First-principles data

polar orthorhombic (Pca21) ZrO2 with Ni on 9.38% of the cation sites and compensating vacancies on 4.69% of the O sites, stress-free, one quasi-random Zr29Ni3O61 cell, uniform polarization reversal with oxygen crossing the cation planes, through Pbcm | r2SCAN+rVV10 | V/N_cation at the transition state 32.96 Å3 | calculated band-gap energy (at the transition state) 2.32 eV
wurtzite GaN with B on 4.17% of the cation sites, (0001) film at +1% biaxial strain, one quasi-random Ga46B2N48 cell | r2SCAN+rVV10 | volume per cation 22.40 Å3 | c-to-a ratio 1.606 | average internal parameter u 0.3789 | in-plane film stress, averaged over the two in-plane directions (tensile > 0) 4.4 GPa
Pca2₁ Hf0.5Zr0.5O2 with 3.12% Mg on cation sites, compensated by vacancies on 1.56% of O sites, clamped to the polar phase's (001) plane at -1% biaxial strain, in its own lowest orientation, one quasi-random Zr16Hf15MgO63 cell | r2SCAN+rVV10 | volume per cation 33.05 Å3 | in-plane film stress, averaged over the two in-plane directions (tensile > 0) -4.7 GPa
layered hexagonal (held flat) Al0.75Sc0.25N with La on 16.7% of the cation sites, clamped to the wurtzite phase's (0001) plane at +3% biaxial strain, one quasi-random Al28Sc12La8N48 cell | r2SCAN+rVV10 | volume per cation 24.35 Å3 | c-to-a ratio 1.352 | in-plane film stress, averaged over the two in-plane directions (tensile > 0) -7.0 GPa
GaN:Gd (4.17 cat%), layered hexagonal structure with the layers fixed flat, stress-free, one quasi-random Ga46Gd2N48 cell | r2SCAN+rVV10 | volume per cation 22.70 Å3 | c-to-a ratio 1.415
polar orthorhombic (Pca21) ZrO2 with Ge on 3.12% of the cation sites and uncompensated vacancies on 3.12% of the O sites, stress-free, one quasi-random Zr31GeO62 cell | r2SCAN+rVV10 | volume per cation 33.98 Å3 | average polar distortion amplitude per anion, measured from the fluorite positions 0.262 Å
Ce-alloyed polar Pca2₁ ZrO2 with Ce on 6.25% of cation sites, clamped to the polar phase's (111) plane at +3% biaxial strain, in its own lowest orientation, one quasi-random Zr30Ce2O64 cell | r2SCAN+rVV10 | volume per cation 35.55 Å3 | in-plane film stress, averaged over the two in-plane directions (tensile > 0) 8.0 GPa
Pca2₁ Hf0.5Zr0.5O2 with 12.5% B on cation sites, compensated by vacancies on 3.12% of O sites, stress-free, one quasi-random Hf14Zr14B4O62 cell | r2SCAN+rVV10 | volume per cation 33.39 Å3 | average polar distortion amplitude per anion, measured from the fluorite positions 0.211 Å
polar orthorhombic HfO2 (No. 29) with Y on 6.25% of cation sites, filling adjacent cation planes perpendicular to the b axis one after another, and compensating vacancies on 1.56% of O sites, stress-free, Hf30Y2O63 cell | r2SCAN+rVV10 | volume per cation 33.46 Å3 | average polar distortion amplitude per anion, measured from the fluorite positions 0.275 Å
Ti-alloyed polar Pca2₁ ZrO2 with Ti on 18.8% of cation sites, stress-free, one quasi-random Zr26Ti6O64 cell, uniform polarization reversal with oxygen crossing the cation planes, through Pbcm | r2SCAN+rVV10 | V/N_cation at the transition state 32.19 Å3 | calculated band-gap energy (at the transition state) 3.29 eV
Pca2₁ HfO2 with 12.5% Gd on cation sites, compensated by vacancies on 3.12% of O sites, (111) film at -2% biaxial strain, one quasi-random Hf28Gd4O62 cell | r2SCAN+rVV10 | volume per cation 33.44 Å3 | average polar distortion amplitude per anion, measured from the fluorite positions 0.244 Å | in-plane film stress, averaged over the two in-plane directions (tensile > 0) -6.2 GPa
polar orthorhombic (Pca21) Hf0.5Zr0.5O2 with Sr on 3.12% of the cation sites and compensating vacancies on 1.56% of the O sites, stress-free, one quasi-random Zr16Hf15SrO63 cell, lowest unconstrained path found for polarization reversal in 32 formula units | r2SCAN+rVV10 | V/N_cation at the transition state 33.76 Å3 | calculated band-gap energy (at the transition state) 4.52 eV
antipolar Pbca-ZrO2 with 6.25% Ge on the cation sublattice and sequential dopant filling of adjacent (010) cation planes (indexed in the polar cell), stress-free, Zr30Ge2O64 cell | r2SCAN+rVV10 | volume per cation 33.28 Å3
Ti-alloyed polar Pca2₁ ZrO2 with Ti on 12.5% of cation sites, stress-free, one quasi-random Zr28Ti4O64 cell, uniform polarization reversal with the polar and spacer layers swapping roles | r2SCAN+rVV10 (remark: the band's highest image may be no saddle; another path to the same state is lower) | V/N_cation at the transition state 35.77 Å3 | calculated band-gap energy (at the transition state) 3.75 eV
Yb-doped rocksalt AlN with 8.33% of the cation sites substituted, stress-free, one quasi-random Al44Yb4N48 cell | r2SCAN+rVV10 | volume per cation 17.47 Å3
Pca2₁ Hf0.5Zr0.5O2 with 6.25% Ga on cation sites, compensated by vacancies on 1.56% of O sites, clamped to the polar phase's (111) plane at -1% biaxial strain, in its own lowest orientation, one quasi-random Hf15Zr15Ga2O63 cell | r2SCAN+rVV10 | volume per cation 32.99 Å3 | in-plane film stress, averaged over the two in-plane directions (tensile > 0) -3.7 GPa